Calculated properties

r2SCAN+rVV10 gives Mg5P3 (space group R-3m) a calculated density of 2.30 g/cc, an energy relative to competing phases of 152 meV atom⁻¹, a cohesive energy (E_coh) of 3.08 eV/atom and a DOS(E_F) of 0.30 per eV per atom.
r²SCAN predicts that Cs2Cm2O5 (space group C2/m) has a calculated density of 7.39 g/cc, an energy relative to competing phases of 44 meV atom⁻¹, a cohesive energy (E_coh) of 4.99 eV/atom and a DOS(E_F) of 0.27 per eV per atom.
r2SCAN+rVV10 gives monoclinic Pd5Te4 (space group P2/c) a calculated density of 8.62 g/cc, an energy relative to competing phases of 166 meV atom⁻¹, a cohesive energy (E_coh) of 3.80 eV/atom and a DOS(E_F) of 0.48 per eV per atom.
r2SCAN+rVV10 gives Bi2ZnZrO6 (space group Cc) a calculated density of 8.16 g/cc, an energy relative to competing phases of 53 meV atom⁻¹ and a cohesive energy (E_coh) of 5.08 eV/atom.